ringwoodite (magnesium orthosilicate)
functional: PET-OMAD-S (machine-learned potential)
κ_l,avg (300 K): 32.24 W m-1 K-1
average κ_L at 300 K (isotopically pure): 33.14 W m-1 K-1
observed: Mg2SiO4 (forsterite, Pnma): thermal conductivity 5.12 W/(m K) (average over directions)

AsNO (No. 81)
functional: PET-OMat-S (machine-learned potential)
κ_l,avg (300 K): 15.52 W m-1 K-1
lattice thermal conductivity perpendicular to the c axis at 300 K: 17.60 W m-1 K-1
phonon thermal conductivity along the c-axis at 300 K: 11.37 W m-1 K-1
average κ_L at 300 K (isotopically pure): 15.53 W m-1 K-1